According to LDA, KAuTe2 [P4/mbm] (remark: doubtful) has a directionally averaged hole effective mass (harmonic mean) of 1.442 m₀. According to MS-B86bl, Rh8FeCo [Cmmm] has a net spin moment of 0.5 μB per atom. At the r²SCAN level, Ir5 Pd1 [No. 164] shows a D(E) averaged from about 0.2 eV below to about 0.2 eV above EF of 0.989 states/eV per atom. At the HSE level, As1 O8 Sb1 Sr1 Zr1 [No. 8] (remark: doubtful: two programs disagree under PBEsol) shows an As–neighbour distance averaged over the 4 closest atoms of 1.686 angstrom.